Calculated properties

We ran DFT-r2SCAN on PtCuAl [C2/m] and found that its compression modulus is 182 GPa.
We ran r2SCAN+U on monoclinic NaUF$_{5}$·H$_{2}$O [P2$_{1}$/c] and found that its net magnetic moment μ is 0.00 μB per atom.
When orthorhombic Sc$_{2}$Ni$_{3}$Si$_{2}$ [Pbam] is calculated with DFT-r2SCAN, the unscreened free-carrier plasma energy ħω_p is 2.34 eV, the lowest of the three principal unscreened plasma energies is 1.71 eV, the ħω of the lowest plasmon is 17.49 eV, the α$_{s}$ (opaque sample) is 46 %, the light transmittance τ$_{v}$ of a 10 nm layer is 23 % and the bandwidth of hyperbolic dispersion is 0.04 eV.
We ran r2SCAN+U on triclinic ZnNiP$_{2}$O$_{7}$ [P$\bar{1}$] and found that its number of 3d electrons per zinc atom in filled states is 10, its normalized first moment of the occupied Zn 3d projected density of states about the VBM is -3.93 eV, its number of 3d electrons per nickel atom in filled states is 8.2, its normalized first moment of the occupied Ni 3d projected density of states about the VBM is -2.49 eV, its number of 3p electrons per phosphorus atom in filled states is 1.1 and its normalized first moment of the occupied P 3p projected density of states about the VBM is -5.78 eV.